First-principles data

sX-LDA predicts that cubic BiErBa₂O₆ in Fm3̄m, #225 (on the lattice of Ba2ErSbO6) (remark: doubtful: the run may have ended in a false, metastable or unconverged electronic or spin state) has a net moment of 0.30 μB per atom.
vdW-DF-cx predicts that tetragonal In₄CuIr in P4/mmm, #123 has a computed band gap of 0.00 eV.
r2SCAN predicts that monoclinic Y₄BNS₂ in P2/m, #10 (remark: doubtful) has an electron-phonon coupling constant λ of 0.235 and an electrons' mean free path at 300 K of 12.05 nm.
r2SCAN gives orthorhombic Au₄RbKCs₂Se₄ in Imm2, #44 (+1% uniaxial strain along [100]) a volume of 34.8 Å³ per atom.